Simulation summary

HISS run on Ga vacancy-H complex in the near-interface region of Al2O3 on As-terminated (001) In0.5Ga0.5As, 5.4 Å into the In0.5Ga0.5As from interface 1, the upper As-terminated (001) face of In0.5Ga0.5As against Al2O3 (remark: one site in one model; shallow levels aren't counted; includes a wider rearrangement of the stack) finished: thermodynamically stable charge state for E_F at the In0.5Ga0.5As valence band maximum = 2 e, q(E_F = E_CBM), In0.5Ga0.5As = -2 e